DFT results

A freestanding sheet of HfSeTe (in the VSeTe lattice) was studied in PW91 (remark: doubtful), where its work function equals 4.81 eV.
A freestanding sheet of GaAuSSe was studied in r2SCAN+D3(BJ) (remark: doubtful), where its work function equals 5.29 eV.
Within DFT-PBEsol, a freestanding sheet of ZrSeTe is found to have a work function of 4.95 eV.
Within DFT-PBEsol, a freestanding sheet of SnZrHf₂Se₈ (biaxially strained in plane by -0.5%) is found to have a work function of 5.62 eV.
A freestanding sheet of TaZrHfS₆ was studied in DFT-PBE, where its work function equals 5.21 eV.
Within DFT-PBE, a freestanding sheet of SnTaSe₄ (uniaxial strain εxx = -3%, x ∥ shortest lattice vector) is found to have a work function of 5.19 eV.
A freestanding sheet of WNbS₄ was studied in rSCAN, where its work function equals 6.12 eV.
A freestanding sheet of TiSSe (uniaxial strain of +1.2% in the sheet plane, transverse to the shortest primitive vector) was studied in revPBE, where its work function equals 5.37 eV.
A freestanding sheet of TiSnS₂Se₂ was studied in DFT-r2SCAN (remark: doubtful), where its work function equals 6.08 eV.
Within DFT-PBE, a freestanding sheet of ordered NbS₁.₅Te₀.₅ (remark: doubtful) is found to have a work function of 5.15 eV.
A sheet of MnGa2S4 (+1.5% biaxial strain in its plane) was studied in PBE+rVV10L (remark: doubtful), where its work function equals 5.72 eV.
A freestanding sheet of NbTe₂ was studied in r2SCAN+rVV10, where its work function equals 5.18 eV.
Within RPBE, a freestanding sheet of FeI₂ (biaxially strained in plane by -2.4%) is found to have a work function of 4.70 eV.
Within DFT-PBE, a freestanding sheet of ordered ZrSe₁.₅Te₀.₅ (in the W₂Se₃Te lattice) (remark: doubtful) is found to have a work function of 4.82 eV.
Within DFT-PBEsol, a freestanding sheet of Pt₂WSe₆ (in the WPt₂S₆ lattice) is found to have a work function of 4.49 eV.
Within optB86b-vdW+U, a freestanding sheet of VOBr (biaxially strained in plane by +2%) (remark: doubtful: the run may have ended in a false, metastable or unconverged electronic or spin state) is found to have a work function of 5.85 eV.